Simulation summary

Nb3O9Pb2Sn (P-3m1, no. 164), uniaxial [11-20] strain of +1%; DFT (PBEsol); lattice constant c 6.914 Å; density 8.053 g/cm³; mean distance to the nearest neighbour 2.175 Å; shortest distance from O to its first shell of neighbours 2.015 Å; longest distance from O to its first shell of neighbours 2.019 Å; mean transverse strain -0.449 %
Hf5N6Ti (P4/mmm, no. 123), uniaxial [100] strain of -1%; DFT (PBEsol); lattice constant c 13.41 Å; density 12.88 g/cm³; mean distance to the nearest neighbour 2.192 Å; shortest distance from Hf to its first shell of neighbours 2.141 Å; longest distance from Hf to its first shell of neighbours 2.292 Å; mean transverse strain 0.290 %
AsAuBiBr (R3m, no. 160), uniaxial [1-100] strain of +0.8%; PBE+D3(BJ); lattice constant c 19.90 Å; density 8.607 g/cm³; mean distance to the nearest neighbour 2.813 Å; shortest distance from Bi to its first shell of neighbours 2.936 Å; longest distance from Bi to its first shell of neighbours 3.302 Å; mean transverse strain -0.336 %
MoS4Ta (P-3m1, no. 164), +1.6% biaxial strain parallel to (10-10); PBE+D3(BJ); lattice constant c 24.40 Å; density 6.051 g/cm³; mean distance to the nearest neighbour 2.429 Å; shortest distance from Mo to its first shell of neighbours 2.411 Å; longest distance from Mo to its first shell of neighbours 2.428 Å; strain normal to the (10-10) plane -0.547 %
matlockite-type BaFI, uniaxial [100] strain of +1.6%; DFT (PBEsol); lattice constant c 7.795 Å; density 5.632 g/cm³; mean distance to the nearest neighbour 2.954 Å; shortest distance from Ba to its first shell of neighbours 2.650 Å; longest distance from Ba to its first shell of neighbours 2.686 Å; mean transverse strain -0.621 %; vs experiment: BaFI (P4/nmm): density 5.45 g/cm³ (Eu-doped); unstrained BaFI (PbFCl type, P4/nmm): c = 7.96 Å
Br2H2K2Sr (P4/mmm, no. 123); r²SCAN+D3(BJ) (remark: doubtful); lattice constant c 10.18 Å
B2InN3 (R32, no. 155); r²SCAN+D3(BJ) (remark: doubtful); lattice constant c 29.72 Å
AlCu2InSe4 (I-4, no. 82), uniaxial [100] strain of -3%; DFT (PBEsol); lattice constant c 11.46 Å; density 5.386 g/cm³; mean distance to the nearest neighbour 2.419 Å; shortest distance from Se to its first shell of neighbours 2.387 Å; longest distance from Se to its first shell of neighbours 2.601 Å; mean transverse strain 1.195 %